Formula, Space group, System, Theory, Ionisation energy [eV]
In6Ga2TeSe7, -, "neutral Te-on-Ga antisite (next to 1 In, 1 Se and 2 Te) in a sheet, 32-atom cell", r²SCAN, 5.61
CuZn2P2O8, P-1, "(001) surface, 12.3 Å film", vdW-DF-C09, 7.13